DFT results

1. amorphous InGaZnO4, In atom (with a share of the trapped electrons; neighbours O at 2.11, 2.15 and 2.18 Å; nearest metal In at 2.84 Å; 1.31 Å from the defect) at an O vacancy (charge 0; the missing O was bonded to 3 In and 1 Zn; nearest metals In at 1.3 Å, In at 2.1 Å, Zn at 2.2 Å, In at 2.9 Å and Ga at 3.0 Å): HSE06 ΔSCF on r²SCAN geometries (remark: not checked against measurements; a learned potential made the glass) ΔBE(In 3d) relative to the In mean in the defect-free film 0.00 eV